DFT results

formula  space group  case  method  result
lanthanum(III) oxide (La2O3)  R-3c, #167  positive charge carriers (holes)  HSE06 with spin–orbit coupling  peak relaxation-time-normalized power factor at 300 K 34 ×10¹⁰ W/(m K² s); peak relaxation-time-normalized power factor at 600 K 49 ×10¹⁰ W/(m K² s); peak relaxation-time-normalized power factor at 900 K 51 ×10¹⁰ W/(m K² s)
YCu3S3  P-31m, #162  positive charge carriers (holes)  HSE06 with spin–orbit coupling  maximum S²σ/τ at 300 K for abs(S) ≥ 100 μV/K 7.4 ×10¹⁰ W/(m K² s)